Simulation summary

crystal  space group  observed  method  shear modulus [GPa]  Young's modulus [GPa]
tetragonal Ru2HoGe2  No. 139  -  PBE  57  150
tetragonal Pt2LaSi2  No. 129  -  r²SCAN  48.1  130
tetragonal EuCa2SiO5  No. 99  -  r²SCAN  92  229
monoclinic Ir2BiAsS2  No. 4  -  r²SCAN+rVV10  96  240
orthorhombic ReCr4B5  No. 63  -  PBE  204  503
cubic PtZr3  No. 223  -  PBE  33.7  93
monoclinic InKP2  No. 4  -  r²SCAN+rVV10  15.4  40
cubic BaB6  No. 221  Young's modulus 385 GPa (298 K)  PBE  130.5  301
rhombohedral In2EuLi2Ge2  No. 166  -  r²SCAN+rVV10  29.6  74
DyPt2In  Fm-3m  -  PBE  24  67
θ-Al2O3  -  Al2O3 (phase not stated): shear modulus 155 GPa (ceramic, 99.9% pure), Young's modulus 386 GPa (ceramic, 99.8% alumina)  r²SCAN  113  287
orthorhombic NiDyC2  No. 38  -  PBE  98  244
tetragonal CuLaGeSe4  No. 82  -  r²SCAN+rVV10  21.3  56
orthorhombic Ni2Sc2Ge  No. 71  -  r²SCAN  44  118
cubic YKSe2  No. 227  -  r²SCAN  29  71
A15 Cr3Si  -  shear modulus 137 GPa, Young's modulus 351 GPa  PBE  154.9  384
TlPaS3  Pm-3m  -  r²SCAN+rVV10  30  80
orthorhombic perovskite CrCaO3  -  -  PBE  93  239
matlockite-type SrBrF  P4/nmm  -  r²SCAN+rVV10  26  65
cubic UPd3S4  No. 223  -  r²SCAN  35  95
Lu2VW2Si4  P21/c  -  PBE  103  256
rhombohedral InZn3KO5  No. 160  -  r²SCAN  51  134
tetragonal SnHgCs2S4  No. 121  -  r²SCAN+rVV10  13  34
HfCoSn  F-43m  -  r²SCAN  60  155